First-principles data

reaction Mo(PhEt)2* → Mo(cyclo[C(CHCH3)CHCHCHCHCH])(PhEt)* + H* on Mo(110) precovered with 4.6 H per nm², 1.75 nm² cell, PhEt: ethylbenzene
functional: harmonic transition-state theory on RPBE//rev-vdW-DF2
remark: any barrier to entering the layer is left out; may be too fast, as any rise to the separated fragments isn't counted
log10 of the unblocked reaction probability per gas-surface encounter at 300 °C (no blocking by the layer): -10.8

cleavage of adsorbed HI into coadsorbed H and I on an Ru(0001) surface with a preexisting I coverage of 5.9 nm⁻², in-plane cell area 1.02 nm²
functional: harmonic transition-state theory on optB88-vdW//rev-vdW-DF2
remark: the same calculation in rev-vdW-DF2 missed its lab check on clean surfaces' barriers; any barrier to entering the layer is left out; the saddle is mainly another motion than the bond's breaking
log10 of the unblocked reaction probability per gas-surface encounter at 300 °C (no blocking by the layer): 0.0